Simulation summary

C (space group Fd-3m), Ag on C's site by DD-RSH-CAM => highest thermodynamically stable charge state 2 e, minimum stable charge q$_{min}$ -2 e
zinc-blende GeSi, Ni-for-Ge substitution (Ni$_{\mathrm{Ge}}$) by r2SCAN with HSE06 band edges (remark: a further charge may be stable; this method missed its lab check) => highest thermodynamically stable charge state 0.00 e